First-principles data

PBEsol against the same mixture relaxed again gives Sn2Pd5 (Ibam) (compare: mixture) a formation energy with respect to competing phases (PBEsol) of 32 meV/atom.

PBEsol against the same mixture relaxed again gives AlSc15Mg8O32 (R-3m) (compare: mixture) a formation energy with respect to competing phases (PBEsol) of 48 meV/atom.

PBEsol against the same mixture relaxed again gives SnHgCu2Se2S2 (C2) (compare: mixture) a formation energy with respect to competing phases (PBEsol) of 8 meV/atom.

PBEsol against the same mixture relaxed again predicts that Bi3Ca2Sr3 (P63/mcm) (compare: mixture) has a formation energy with respect to competing phases (PBEsol) of 3 meV/atom.